Q: What does r2SCAN give for CdSn5S6 (Pm)?
A: The directionally averaged hole effective mass (harmonic mean) is 0.337 m_0.